- rhombohedral Ta₈Co₃NiAl₁₂ (R3̄m): EAM (force field) (remark: doubtful: it relaxed to a cell whose proportions differ from the given one's by over 8%) Voigt–Reuss–Hill shear modulus 36.43 GPa, VRH Young's modulus 99.66 GPa, elastic stiffness constant C11 168.9 GPa, elastic stiffness constant C12 98.82 GPa, elastic stiffness constant C13 99.94 GPa, elastic stiffness constant C33 199.3 GPa